First-principles data

- TiAl3-type Pd3In (space group I4/mmm): HSE12s calculated band gap 0.00 eV
- Cs3H2F (space group P-3m1): DFT-r2SCAN lattice parameter along the a axis 4.399 angstrom, lattice constant c 10.85 angstrom, mass density 3.832 g/cm3, avg. NN distance r_NN 3.099 angstrom
- NaLiTiTeO6 (space group R3): DFT-r2SCAN mass density 4.261 g/cm3, avg. NN distance r_NN 1.951 angstrom, lattice parameter along the a axis 5.175 angstrom, mean interatomic distance between sodium and its 6 nearest neighbouring atoms 2.357 angstrom
- Sr3Ti2ZrO9 (space group P-3m1), -2.4% biaxial strain in the (0001) plane: DFT-PBEsol volume per atom 12.2 Å³ per atom
- MgZn4Se3Te2 (space group R3m), biaxially strained by -1% in the (0001) plane: DFT (LDA) volume per atom 24.5 Å³ per atom
- Mn2Bi (space group P4/nmm): DFT-r2SCAN (remark: not the ground state; doubtful: two programs disagree under PBEsol) magnetization M 2.62 μB per atom
- Ni2CuZn (space group C2/m): DFT-HSE06 DOS near E_F (about ±0.2 eV) 0.259 states/eV per atom, near-E_F spin polarization -10.52 %, largest local magnetic moment (spin contribution) 0.835 μB
- beta1-Cu3Al, biaxially strained by +1% in the (111) plane: DFT-PBEsol DOS near E_F (about ±0.2 eV) 0.269 states/eV per atom, avg. Fermi velocity v_F 11.68 10⁵ m/s, strain energy 2.521 meV per atom, mean biaxial stress (tension positive) 3.379 GPa
- BaLaZr2O5 (space group P4/mmm): DFT-PBEsol (remark: without LO-TO splitting) maximum zone-center phonon frequency (no LO-TO splitting) 531 cm⁻¹
- CaAuNiGe2 (space group I-4m2): r²SCAN+rVV10 volume per atom 18.1 Å³ per atom
- Ba2P (space group Pnnm): DFT-r2SCAN (remark: without LO-TO splitting) maximum zone-center phonon frequency (no LO-TO splitting) 190 cm⁻¹
- Mg3Te2S (space group Cm): HSE06+D3(BJ) conduction-band effective mass 0.24 m_0
- AgCuNi2O4 (space group P-6m2): SCAN+rVV10 DOS near E_F (about ±0.2 eV) 0.394 states/eV per atom, near-E_F spin polarization 100 %, largest local magnetic moment (spin contribution) 1.076 μB
- SrSiP2 (space group I-42d): HLE16 (remark: doubtful) conduction-band effective mass 0.64 m_0
- CS2 (space group C2/c): HSE06+D3(BJ) calculated band gap 3.70 eV
- ZrVSb (space group I4/mmm): DFT-PBEsol DOS near E_F (about ±0.2 eV) 0.634 states/eV per atom, isotropic shear modulus μ (Hill approximation) 50.55 GPa, polycrystalline Young's modulus (Hill) 135.1 GPa, single-crystal elastic constant C11 166.0 GPa, single-crystal elastic constant C12 118.9 GPa, single-crystal elastic constant C13 112.2 GPa